DFT results

Task: estimate the transition-state theory on rev-vdW-DF2//r2SCAN+rVV10 result for the reaction [C4H9O3P]H* + MoCl5 → [C4H9O3P]MoCl4* + HCl at a full inhibitor layer of butylphosphonic acid (bound by BuPO3H2 + OH* → PC4H10O3* + H2O; 1.4 per nm²), less one molecule per cell, on amorphous WO3 with an OH density of 4.1 nm⁻², as a model of native W oxide (in-plane cell area 1.46 nm², pressure of the gas 10 Pa) (remark: not checked against measurements; from a constrained structure, not a true saddle; one patch of a glass that a learned potential made; the true top may be higher; with estimated vibrations).
Answer: log10 of the net rate per site in s⁻¹, ignoring competing reactions (250 °C) 1.5, log10 of the net rate per site in s⁻¹, ignoring competing reactions (400 °C) 0.9 and log10 of the net rate per site in s⁻¹, ignoring competing reactions (550 °C) 0.6

Task: estimate the transition-state theory on rev-vdW-DF2//r2SCAN+rVV10 result for the reaction Hf(NMe2)4 → C8H23HfN4* + H* (by C-H scission, on the surface's metal atoms; Hf(NMe2)4 = tetrakis(dimethylamido)hafnium) at a full inhibitor layer of butanethiol (bound by BuSH → C4H9S* + ½ H2; 5.6 per nm²) on bare TiN(100) (1.78 nm² cell, gas at 10 Pa) (remark: not checked against measurements; from a constrained structure, not a true saddle; its electronic state is in doubt; the final products' energy is unknown; the inhibitors move aside, over an unknown barrier; the reference layer relaxed to a lower form; with estimated vibrations).
Answer: log10 of the net rate per site in s⁻¹, ignoring competing reactions (150 °C) -69.6, log10 of the net rate per site in s⁻¹, ignoring competing reactions (250 °C) -57.8 and log10 of the net rate per site in s⁻¹, ignoring competing reactions (350 °C) -49.7

Task: estimate the transition-state theory on optB88-vdW//r2SCAN+rVV10 result for the reaction O-[C5H15N2Si]* + HfCl4 → O-HfCl3* + [C5H15N2Si]Cl at a full inhibitor layer of tris(dimethylamino)(methyl)silane (bound by SiMe(NMe2)3 + H* → SiC5H15N2* + C2H7N; 1.4 per nm²) on a-SiO2 with a surface OH coverage of 4.1 per nm² (in-plane cell area 1.45 nm², pressure of the gas 10 Pa) (remark: not checked against measurements; an unconfirmed saddle; one patch of a glass that a learned potential made; other bonds change too; the slab has a lower form; with estimated vibrations).
Answer: log10 of the net rate per site in s⁻¹, ignoring competing reactions (150 °C) -8.6, log10 of the net rate per site in s⁻¹, ignoring competing reactions (250 °C) -7.0 and log10 of the net rate per site in s⁻¹, ignoring competing reactions (350 °C) -5.9

Q: What does transition-state theory on r2SCAN+rVV10 give for the reaction [C3H7O]* + Hf(NMe2)4 → NMe2* + [C3H7O]Hf(NMe2)3 (Hf(NMe2)4 = tetrakis(dimethylamido)hafnium) at a full inhibitor layer of isopropanol (bound by iPrOH → C3H7O* + ½ H2; 4.0 per nm²), less one molecule per cell, on bare W(110) (1.48 nm² cell, gas at 10 Pa) (remark: not checked against measurements; from a constrained structure, not a true saddle; with estimated vibrations)?
A: The log10 of the net rate per site in s⁻¹, ignoring competing reactions (150 °C) is -13.4, the log10 of the net rate per site in s⁻¹, ignoring competing reactions (250 °C) is -12.2 and the log10 of the net rate per site in s⁻¹, ignoring competing reactions (350 °C) is -11.3.

Task: estimate the transition-state theory on optB88-vdW//r2SCAN+rVV10 result for the reaction MoO2Cl2 → MoO2Cl2* (between the inhibitors) at a full inhibitor layer of trimethoxy(propyl)silane (bound by Si(nPr)(OMe)3 → SiC5H13O2* + CH2O* + ½ H2; 2.0 per nm²) on bare Mo(110) surface (in-plane cell area 1.54 nm², pressure of the gas 10 Pa) (remark: not checked against measurements; from a constrained structure, not a true saddle; the adsorbed precursor is ionized, so this holds only at about one per cell; the top may be a constrained point on the way into the layer; with estimated vibrations).
Answer: log10 of the net rate per site in s⁻¹, ignoring competing reactions (250 °C) 4.2, log10 of the net rate per site in s⁻¹, ignoring competing reactions (400 °C) 4.2 and log10 of the net rate per site in s⁻¹, ignoring competing reactions (550 °C) 4.1

Q: What does transition-state theory on rev-vdW-DF2//r2SCAN+rVV10 give for the reaction HfCp2Me2 → Hf(C5H5)2Me* + Me* (HfCp2Me2 = bis(cyclopentadienyl)dimethylhafnium) on a-Ta2O5 with a surface OH coverage of 4.7 per nm² (in-plane cell area 1.27 nm², pressure of the gas 10 Pa) (remark: this method missed its lab check on sticking probabilities; one patch of a glass that a learned potential made; the product can fall back, so it assumes a further step that takes 1 s; the slab has a lower form; with estimated vibrations)?
A: The log10 of the net rate per site in s⁻¹, ignoring competing reactions (150 °C) is 0.0, the log10 of the net rate per site in s⁻¹, ignoring competing reactions (250 °C) is -3.0, the log10 of the net rate per site in s⁻¹, ignoring competing reactions (350 °C) is -5.0 and the log10 of the net rate per site in s⁻¹, ignoring competing reactions (450 °C) is -6.4.

Q: What does transition-state theory on HSE06-D3(BJ)//r2SCAN+rVV10 give for the reaction O-H* + MoCl5 → O-MoCl4* + HCl at a full inhibitor layer of HCOOH (bound by HCOOH + OH* → CHO2* + H2O; 4.5 per nm²), less one molecule per cell, on a-Al2O3 with a surface OH coverage of 7.2 per nm² (in-plane cell area 1.11 nm², pressure of the gas 10 Pa) (remark: not checked against measurements; one patch of a glass that a learned potential made; the slab has a lower form; with estimated vibrations)?
A: The log10 of the net rate per site in s⁻¹, ignoring competing reactions (250 °C) is -7.2, the log10 of the net rate per site in s⁻¹, ignoring competing reactions (400 °C) is -4.1 and the log10 of the net rate per site in s⁻¹, ignoring competing reactions (550 °C) is -3.4.

Q: What does transition-state theory on optB88-vdW//r2SCAN+rVV10 give for the reaction RuO4 → RuO3* + O* at a full inhibitor layer of trimethoxy(propyl)silane (bound by Si(nPr)(OMe)3 → SiC6H15O3* + ½ H2; 1.9 per nm²) on bare Ru(0001) surface (in-plane cell area 1.57 nm², pressure of the gas 10 Pa) (remark: not checked against measurements; a structure isn't fully relaxed; from a constrained structure, not a true saddle; its electronic state is in doubt; with estimated vibrations)?
A: The log10 of the net rate per site in s⁻¹, ignoring competing reactions (150 °C) is 4.3, the log10 of the net rate per site in s⁻¹, ignoring competing reactions (250 °C) is 4.3 and the log10 of the net rate per site in s⁻¹, ignoring competing reactions (350 °C) is 4.2.

Task: estimate the transition-state theory on r2SCAN+rVV10 result for the reaction [C5H7O2]* + Hf(MeCp)2Me(OMe) → Me* + [C5H7O2]Hf(MeCp)2(OMe)* (Hf(MeCp)2Me(OMe) = methoxo(methyl)bis(methylcyclopentadienyl)hafnium) at a full inhibitor layer of acetylacetone (enol) (bound by Hacac → C5H7O2* + ½ H2; 2.7 per nm²) on bare Cu(111) (1.48 nm² cell, gas at 10 Pa) (remark: not checked against measurements; a product has no bond to the surface, and might desorb; from a constrained structure, not a true saddle; the true top may be higher; with estimated vibrations).
Answer: log10 of the net rate per site in s⁻¹, ignoring competing reactions (150 °C) -6.8, log10 of the net rate per site in s⁻¹, ignoring competing reactions (250 °C) -6.2 and log10 of the net rate per site in s⁻¹, ignoring competing reactions (350 °C) -5.7

Q: What does transition-state theory on ωB97M-V//r2SCAN+rVV10 give for the reaction [C2H4S2]H* + HfCl4 → [C2H4S2]HfCl3* + HCl at a full inhibitor layer of 1,2-ethanedithiol (bound by ethanedithiol + NH2* → C2H5S2* + NH3; 3.4 per nm²), less one molecule per cell, on amorphous Si3N4 with 4.3 NH2 and 4.3 NH per nm² (1.16 nm² cell, gas at 10 Pa) (remark: not checked against measurements; a lower path may exist; its edge-sharing tetrahedra may be unusually reactive; one patch of a glass that a learned potential made; the reference layer relaxed to a lower form; the slab has a lower form; with estimated vibrations)?
A: The log10 of the net rate per site in s⁻¹, ignoring competing reactions (150 °C) is -7.3, the log10 of the net rate per site in s⁻¹, ignoring competing reactions (250 °C) is -3.5 and the log10 of the net rate per site in s⁻¹, ignoring competing reactions (350 °C) is -2.6.

Task: estimate the transition-state theory on rev-vdW-DF2//r2SCAN+rVV10 result for the reaction N-H* + Ru(cymene)(chd) → N-Ru(cymene)(chd·H)* (Ru(cymene)(chd) = (1,3-cyclohexadiene)(p-cymene)ruthenium) on AlN(0001), with NH2 on three in four of the top Al atoms and NH3 on the rest (1.00 nm² cell, gas at 10 Pa) (remark: this method missed its lab check on sticking probabilities; a higher saddle may lie on the way; a lower path may exist; crowded by its periodic images; includes a surface proton's move; the polar slab has an unscreened field; the product can fall back, so it assumes a further step that takes 1 s).
Answer: log10 of the net rate per site in s⁻¹, ignoring competing reactions (150 °C) -24.2, log10 of the net rate per site in s⁻¹, ignoring competing reactions (250 °C) -22.6, log10 of the net rate per site in s⁻¹, ignoring competing reactions (350 °C) -21.4 and log10 of the net rate per site in s⁻¹, ignoring competing reactions (450 °C) -20.6

Q: What does transition-state theory on rev-vdW-DF2//r2SCAN+rVV10 give for the reaction Hf(NMe2)4 → Hf(NMe2)3* + NMe2* (Hf(NMe2)4 = tetrakis(dimethylamido)hafnium) at a full inhibitor layer of (dimethylamino)trimethylsilane (bound by SiMe3(NMe2) → SiC3H9* + C2H6N*; 1.3 per nm²), less one molecule per cell, on clean C54-TiSi2(001) (in-plane cell area 1.57 nm², pressure of the gas 10 Pa) (remark: not checked against measurements; the product can fall back, so it assumes a further step that takes 1 s; the slab has a lower form; with estimated vibrations)?
A: The log10 of the net rate per site in s⁻¹, ignoring competing reactions (150 °C) is 2.9, the log10 of the net rate per site in s⁻¹, ignoring competing reactions (250 °C) is 2.6 and the log10 of the net rate per site in s⁻¹, ignoring competing reactions (350 °C) is 2.4.

Task: estimate the transition-state theory on r2SCAN+rVV10 result for the reaction O-H* + Hf(NMe2)4 → O-Hf(NMe2)3* + HNMe2 (Hf(NMe2)4 = tetrakis(dimethylamido)hafnium) at a full inhibitor layer of (dimethylamino)trimethylsilane (bound by SiMe3(NMe2) + H* → SiC3H9* + C2H7N; 2.5 per nm²), less one molecule per cell, on amorphous HfO2 with 6.7 OH per nm² (1.19 nm² cell, gas at 10 Pa) (remark: not checked against measurements; from a constrained structure, not a true saddle; one patch of a glass that a learned potential made; with estimated vibrations).
Answer: log10 of the net rate per site in s⁻¹, ignoring competing reactions (150 °C) 4.1, log10 of the net rate per site in s⁻¹, ignoring competing reactions (250 °C) 4.1 and log10 of the net rate per site in s⁻¹, ignoring competing reactions (350 °C) 3.4

Q: What does transition-state theory on optB88-vdW//r2SCAN+rVV10 give for the reaction O-H* + Ru(tmm)(CO)3 → O-Ru(CO)3(tmm·H)* (Ru(tmm)(CO)3 = tricarbonyl(trimethylenemethane)ruthenium) at a full inhibitor layer of ethanol (bound by EtOH + OH* → C2H5O* + H2O; 5.6 per nm²), less one molecule per cell, on Cu2O(100) with 5.6 bridging OH per nm² (a model of copper's native oxide) (1.43 nm² cell, gas at 10 Pa) (remark: not checked against measurements; the product can fall back, so it assumes a further step that takes 1 s; with estimated vibrations)?
A: The log10 of the net rate per site in s⁻¹, ignoring competing reactions (150 °C) is -22.7, the log10 of the net rate per site in s⁻¹, ignoring competing reactions (250 °C) is -21.0 and the log10 of the net rate per site in s⁻¹, ignoring competing reactions (350 °C) is -19.9.

Task: estimate the transition-state theory on rev-vdW-DF2//r2SCAN+rVV10 result for the reaction HfCl4 → HfCl3* + Cl* at a full inhibitor layer of (dimethylamino)trimethylsilane (bound by SiMe3(NMe2) → SiC5H14N* + ½ H2; 1.8 per nm²) on bare Pt(111) surface (in-plane cell area 1.67 nm², pressure of the gas 10 Pa) (remark: not checked against measurements; from a constrained structure, not a true saddle; the inhibitors move aside, over an unknown barrier; the product can fall back, so it assumes a further step that takes 1 s; the top may be a constrained point on the way into the layer; with estimated vibrations).
Answer: log10 of the net rate per site in s⁻¹, ignoring competing reactions (150 °C) -3.5, log10 of the net rate per site in s⁻¹, ignoring competing reactions (250 °C) -5.2 and log10 of the net rate per site in s⁻¹, ignoring competing reactions (350 °C) -6.3

Task: estimate the transition-state theory on optB88-vdW//r2SCAN+rVV10 result for the reaction Hacac → acac* + H* (by O-H scission; Hacac = acetylacetone (enol)) on disordered RuO2 on Ru(0001) with an OH density of 3.8 nm⁻² (ruthenium native-oxide model) (in-plane cell area 1.57 nm², pressure of the gas 10 Pa) (remark: r2SCAN+rVV10 missed its lab check on sticking probabilities; a lower path may exist; its electronic state is in doubt; one patch of a glass that a learned potential made; the product can fall back, so it assumes a further step that takes 1 s).
Answer: log10 of the net rate per site in s⁻¹, ignoring competing reactions (150 °C) -1.9, log10 of the net rate per site in s⁻¹, ignoring competing reactions (250 °C) -4.4, log10 of the net rate per site in s⁻¹, ignoring competing reactions (350 °C) -6.1 and log10 of the net rate per site in s⁻¹, ignoring competing reactions (450 °C) -7.3